Simulation summary

PBEsol run on V2Ni12Si7 (space group P-3), on the lattice of Hf2Ni12Si7 finished: calculated band gap = 0.00 eV
PBEsol+D3(BJ) run on Cu2HgPbS2Se2 (space group Fmm2) finished: calculated band gap = 0.00 eV
TM run on BiIn4 (space group P-3m1) finished: calculated band gap = 0.00 eV
HSE06 run on Ge2Si7Sn3 (space group P3m1), under biaxial strain of -1% in the (11-20) plane finished: calculated band gap = 0.64 eV